First-principles data

P on Al's site in wurtzite AlN in P63mc (charge -1, spin 1/2, about Cs symmetry, nucleus: N with 3 Al at 1.82 to 1.83 Å, 2.52 Å from the atom with the most spin) was studied in r2SCAN on HSE06 geometries (remark: this charge is never the stable one), where its quadrupole coupling eQVzz/h of ¹⁴N equals 0.72 MHz and its net spin on the atom (in its Voronoi cell) equals 0.174 electrons.
Interstitial C in beta-Si3N4 in P63/m (charge 0, spin 1, about Cs symmetry, nucleus: N with 3 Si at 1.71 to 1.73 Å, 3.92 Å from the atom with the most spin) was studied in r2SCAN on HSE06 geometries, where its quadrupole coupling eQVzz/h of ¹⁴N equals -2.35 MHz and its net spin on the atom (in its Voronoi cell) equals 0.016 electrons.
The V_N–V_B pair in BN in No. 216 (charge -1, spin 1/2, about Cs symmetry, nucleus: N with 3 B at 1.51 to 1.52 Å, with the most spin) was studied in r2SCAN on HSE06 geometries, where its quadrupole coupling eQVzz/h of ¹⁴N equals 1.85 MHz and its net spin on the atom (in its Voronoi cell) equals 0.572 electrons.
Within r2SCAN on HSE06 geometries, the H_i–N_O pair in sinoite (Si2N2O) (charge +1, spin 1/2, about Cs symmetry, nucleus: N with 3 Si at 1.70 to 1.74 Å, 2.7 Å from the atom with the most spin, mean of 2 alike) is found to have a quadrupole coupling eQVzz/h of ¹⁴N of -1.15 MHz and a net spin on the atom (in its Voronoi cell) of 0.137 electrons.